DFT results

Crystal & Space group & Method & Result & experimental value \\
\hline
Mg$_{6}$Rh$_{5}$ & Immm & r²SCAN & mass per unit volume 6.24 g/cm3; energy relative to the most stable decomposition products 48 meV per atom; atomization energy per atom 3.82 eV per atom; D(E$_{F}$) 0.46 per eV per atom & - \\
Mg5CuAu6 & Immm & r²SCAN & mass per unit volume 11.18 g/cm3; energy relative to the most stable decomposition products 12 meV per atom; atomization energy per atom 3.26 eV per atom; D(E$_{F}$) 0.27 per eV per atom & - \\
antifluorite diberyllium carbide & - & r²SCAN & mass per unit volume 2.47 g/cm3; energy relative to the most stable decomposition products -289 meV per atom; atomization energy per atom 5.36 eV per atom & density 2.44 g/cm³ (ceramic, true specific gravity), cohesive energy 5.12 eV per atom (cubic, atomization energy from thermochemical data at 298 K) \\
orthorhombic Sr2Ge & Pnma & r²SCAN+rVV10 & mass per unit volume 4.14 g/cm3; energy relative to the most stable decomposition products -63 meV per atom; atomization energy per atom 3.31 eV per atom & - \\
MgNiGe$_{2}$O$_{6}$ & C2/c & r²SCAN+U & mass per unit volume 4.98 g/cm3; energy relative to the most stable decomposition products 13 meV per atom & - \\
La$_{2}$GeTe$_{4}$ & I$\bar{4}$2d & r²SCAN+rVV10 & mass per unit volume 6.54 g/cm3; energy relative to the most stable decomposition products 166 meV per atom; atomization energy per atom 4.46 eV per atom & - \\
B2 ZrRu & Pm-3m & r²SCAN & mass per unit volume 9.22 g/cm3; energy relative to the most stable decomposition products -218 meV per atom; atomization energy per atom 6.71 eV per atom; D(E$_{F}$) 0.23 per eV per atom & - \\
Cd4Te3Se & Pmm2 & r²SCAN+rVV10 & mass per unit volume 5.74 g/cm3; energy relative to the most stable decomposition products 8 meV per atom; atomization energy per atom 2.50 eV per atom & - \\
CoGa3 & P42/mnm & r²SCAN & mass per unit volume 7.28 g/cm3; energy relative to the most stable decomposition products -31 meV per atom; atomization energy per atom 3.50 eV per atom; D(E$_{F}$) 0.20 per eV per atom & - \\
InMo4O6 & P4/mbm & r²SCAN+U & mass per unit volume 6.81 g/cm3; energy relative to the most stable decomposition products 279 meV per atom; D(E$_{F}$) 0.14 per eV per atom & - \\
WAl$_{12}$ & Im$\bar{3}$ & r²SCAN & mass per unit volume 3.94 g/cm3; energy relative to the most stable decomposition products 18 meV per atom; atomization energy per atom 4.00 eV per atom; D(E$_{F}$) 0.27 per eV per atom & density 3.869 g/cm³ (X-ray) \\
AgGa$_{2}$AsTe$_{2}$ & I$\bar{4}$m2 & r²SCAN+rVV10 & mass per unit volume 5.83 g/cm3; energy relative to the most stable decomposition products 38 meV per atom; atomization energy per atom 3.19 eV per atom & - \\
Cu8GeS6 & Pna21 & r²SCAN & mass per unit volume 5.27 g/cm3; energy relative to the most stable decomposition products 77 meV per atom; atomization energy per atom 3.76 eV per atom & Cu8GeS6 (Pmn21): density 5.28 g/cm³ (theoretical density from X-ray cell) \\
BaZnBi$_{2}$ & I4/mmm & r²SCAN+rVV10 & mass per unit volume 8.15 g/cm3; energy relative to the most stable decomposition products 1 meV per atom; atomization energy per atom 2.87 eV per atom; D(E$_{F}$) 0.14 per eV per atom & density 7.98 g/cm³ (SrZnBi2 type, single crystal, X-ray density, X-ray diffraction) \\
AlTiN$_{2}$ & R$\bar{3}$m & r²SCAN & mass per unit volume 4.79 g/cm3; energy relative to the most stable decomposition products 216 meV per atom; atomization energy per atom 6.03 eV per atom; D(E$_{F}$) 0.32 per eV per atom & - \\
Fe$_{2}$Ir & I4/mmm & r²SCAN & mass per unit volume 12.97 g/cm3; energy relative to the most stable decomposition products 10 meV per atom; atomization energy per atom 5.65 eV per atom; D(E$_{F}$) 0.50 per eV per atom & - \\
Ca$_{3}$Ag$_{6}$In$_{5}$ & Immm & r²SCAN & mass per unit volume 6.91 g/cm3; energy relative to the most stable decomposition products 18 meV per atom; atomization energy per atom 2.87 eV per atom; D(E$_{F}$) 0.41 per eV per atom & - \\
InAl$_{2}$As$_{3}$ & Cc & r²SCAN+rVV10 & mass per unit volume 4.48 g/cm3; energy relative to the most stable decomposition products 3 meV per atom; atomization energy per atom 3.74 eV per atom & - \\
Sm-type yttrium & - & rev-vdW-DF2 & mass per unit volume 4.68 g/cm3; energy relative to the most stable decomposition products 0 meV per atom; D(E$_{F}$) 1.49 per eV per atom & Y (P63/mmc): density 4.48 g/cm³ \\
Cs$_{5}$Bi$_{2}$ & Ibam & r²SCAN & mass per unit volume 4.55 g/cm3; energy relative to the most stable decomposition products 39 meV per atom; atomization energy per atom 1.61 eV per atom; D(E$_{F}$) 1.13 per eV per atom & - \\
Al$_{6}$C$_{3}$N$_{2}$ & R$\bar{3}$m & r²SCAN & mass per unit volume 3.05 g/cm3; energy relative to the most stable decomposition products 102 meV per atom; atomization energy per atom 5.55 eV per atom; D(E$_{F}$) 0.06 per eV per atom & density 3.076 g/cm³ (X-ray density, X-ray diffraction) \\
thallium cadmium trifluoride & Pm$\bar{3}$m & r²SCAN & mass per unit volume 7.24 g/cm3; energy relative to the most stable decomposition products 8 meV per atom; atomization energy per atom 3.41 eV per atom & density 7.309 g/cm³ (perovskite (cubic), 298 K, X-ray) \\
magnesium manganese orthosilicate & Imma & r²SCAN & mass per unit volume 4.00 g/cm3; energy relative to the most stable decomposition products 222 meV per atom; atomization energy per atom 5.52 eV per atom & - \\
Ba$_{3}$Al$_{2}$Ge$_{3}$ & P$\bar{6}$2m & r²SCAN & mass per unit volume 4.56 g/cm3; energy relative to the most stable decomposition products 39 meV per atom; atomization energy per atom 3.69 eV per atom; D(E$_{F}$) 0.39 per eV per atom & - \\
InCr(BO3)2 & R-3 & r²SCAN & mass per unit volume 4.95 g/cm3; energy relative to the most stable decomposition products 0 meV per atom; atomization energy per atom 5.94 eV per atom & - \\
CoPd$_{2}$F$_{9}$ & P321 & r²SCAN & mass per unit volume 4.61 g/cm3; energy relative to the most stable decomposition products 60 meV per atom; atomization energy per atom 3.38 eV per atom; D(E$_{F}$) 0.16 per eV per atom & - \\
CaIrF$_{6}$ & R$\bar{3}$ & r²SCAN & mass per unit volume 4.81 g/cm3; energy relative to the most stable decomposition products -63 meV per atom; atomization energy per atom 4.43 eV per atom & - \\
Ba5Bi3O & I4/mcm & r²SCAN & mass per unit volume 6.25 g/cm3; energy relative to the most stable decomposition products 3 meV per atom; atomization energy per atom 3.78 eV per atom & - \\
Ba$_{2}$NiGa & Amm2 & r²SCAN+rVV10 & mass per unit volume 5.39 g/cm3; energy relative to the most stable decomposition products 99 meV per atom; atomization energy per atom 3.28 eV per atom; D(E$_{F}$) 1.04 per eV per atom & - \\
AuAlSe$_{2}$ & I$\bar{4}$2d & r²SCAN+rVV10 & mass per unit volume 6.63 g/cm3; energy relative to the most stable decomposition products 114 meV per atom; atomization energy per atom 3.77 eV per atom & - \\
MgPdZn$_{2}$ & Fm$\bar{3}$m & r²SCAN+rVV10 & mass per unit volume 7.38 g/cm3; energy relative to the most stable decomposition products 82 meV per atom; atomization energy per atom 2.77 eV per atom; D(E$_{F}$) 0.26 per eV per atom & - \\
Ti8C2N3 & C2/m & r²SCAN & mass per unit volume 4.86 g/cm3; D(E$_{F}$) 0.476 per eV per atom & - \\